r²SCAN+rVV10 run on Rb3YNp2S6 (C2/m) finished: modulus of the Np atomic spin moment with SO coupling = 3.50 μB, spin contribution to the total magnetic moment with SOC = 7.74 μB per formula unit
DFT (r2SCAN) run on HfCoAs₂ (#129) finished: modulus of the Co atomic spin moment with SO coupling = 1.00 μB, spin contribution to the total magnetic moment with SOC = 0.99 μB per formula unit